| crystal | space group | case | theory | result |
|---|---|---|---|---|
| Fe5Co3Pt2 | P4/mmm | on the lattice of Fe5Co3Ni2 | DFT-r2SCAN | density of states within about 0.2 eV of the Fermi energy 0.584 states/eV per atom; spin polarization around the Fermi energy -60.74 %; max. atomic spin moment ms 2.904 μ_B |
| HfTiGe2Si2 | F222 | +2.4% biaxial strain in the (001) plane, other dimensions held | DFT-PBE | density of states within about 0.2 eV of the Fermi energy 0.373 states/eV per atom; energy relative to the unstrained structure 14.20 meV per atom; average in-plane stress (tensile positive) 5.679 GPa |
| NbNH | Pmn21 | on the lattice of NbNF | TPSS | density of states within about 0.2 eV of the Fermi energy 0.267 states/eV per atom |
| HfZrTi2N4 | Pmmm | - | DFT-PBE | density of states within about 0.2 eV of the Fermi energy 0.421 states/eV per atom |